Simulation summary

- ScTiRh₆ (P4/mmm): r2SCAN real relative permittivity (n² − k²) at 633 nm -9.8, imaginary part of the dielectric constant at a wavelength of 633 nm 31
- ZrTa3Ga2 (Fmm2): r2SCAN (remark: metallic, and in good metals electrons carry most of the heat) electronic contribution to the thermal conductivity at room temperature (Wiedemann–Franz law) 17 W/mK, ratio of bulk to shear moduli (K/G) 1.52, longitudinal wave velocity 5.21 km/s, transverse elastic wave velocity vt 3.08 km/s, average speed of sound 3.42 km/s, Debye temperature (ΘD) 392 K, κ_min 0.94 W/mK